Simulation summary

formula & space group & case & theory & remark & result \\
\hline
tin cobalt germanide (SnCoGe) & F4̄3m & - & DFT (LDA) & - & lowest q = 0 optical phonon frequency ν_opt (minus sign if imaginary) 160.3 1/cm \\
iridium platinum silicide (IrPtSi) & F4̄3m & - & PET-OMAD-S (machine-learned potential) & - & bulk modulus 243 GPa \\
lithium yttrium sulfide (LiYS₂) & I4₁/amd & - & DFT-r2SCAN & - & mean atomic volume 20.5 A^3/atom \\
Ti₂CAs & P6₃/mmc & - & HSE03 & - & computed VBM–CBM gap 0.00 eV \\
tungsten titanium molybdenum sulfide (WTiMoS₆) & P3m1 & - & GFN1-xTB (tight binding) & doubtful: it relaxed to a cell whose proportions differ from the given one's by over 8% & bulk modulus 57 GPa \\
CuHf₄GeN₂ & P6̄m2 & - & DFT-PBEsol & - & lowest q = 0 optical phonon frequency ν_opt (minus sign if imaginary) 50.77 1/cm \\
InTeS & Cmcm & under an applied pressure of 3 GPa & PET-OMAD-S (machine-learned potential) & - & mean atomic volume 24.2 A^3/atom \\
Cu₂ScYO₂Te₂ & P4mm & cell parameters taken from YScCu₂O₂Se₂ & r²SCAN+D3(BJ)-ATM & - & lowest q = 0 optical phonon frequency ν_opt (minus sign if imaginary) 79.30 1/cm; mean electronic dielectric constant ε_∞ 9.357; n_avg (long-wavelength limit, mean over directions) 3.059 \\
Sc2PdAu & P4/mmm & - & PET-OMAD-S (machine-learned potential) & - & bulk modulus 111 GPa \\
CaTlAlS4 & Cmcm & - & PET-MAD-S 1.6 (machine-learned potential) & - & bulk modulus 54 GPa \\
lithium zinc indium oxide (LiZn₂InO₄) & I4̄2m & - & AFQMC & - & cohesive energy E_c 4.036 eV per atom \\
CuAlSn2O6 & R3 & at 8 GPa & DFT-r2SCAN & - & a 5.204 angstrom; c 13.35 angstrom; ρ 6.746 g/cm^3; ⟨d_NN⟩ 1.944 angstrom; smallest first-neighbour distance of oxygen 1.881 angstrom; distance from oxygen to the furthest atom in its first coordination sphere 2.126 angstrom \\
CdIrNiPb intermetallic & F4̄3m & - & DFT (LDA) & - & mean density of states in a window of roughly ±0.2 eV centred on E_F 0.727 states/eV per atom; Fermi-surface average of v_F 4.673 10⁵ m/s \\
ordered Ba₀.₅Ca₀.₅SeO₃ & R3̄ & - & r²SCAN+D3(BJ) & - & mean atomic volume 16.5 A^3/atom \\
SrCdIn₂Sn intermetallic & I4mm & - & DFT-PBEsol & - & mean atomic volume 28.1 A^3/atom \\
HfTiLi2 & P4mm & - & MACE-MPA-0 (machine-learned potential) & - & polycrystalline shear modulus in the Voigt-Reuss-Hill approximation 18.63 GPa; aggregate Young's modulus Y (VRH) 48.19 GPa; elastic stiffness constant C11 118.5 GPa; elastic stiffness constant C12 -0.38 GPa; elastic stiffness constant C13 24.70 GPa; elastic stiffness constant C33 41.10 GPa \\